First-principles data

H5PCl2 (Imm2)
functional: PBEsol+D3
remark: doubtful
direction-averaged hole mass m$_h$ (harmonic mean): 1.566 m_0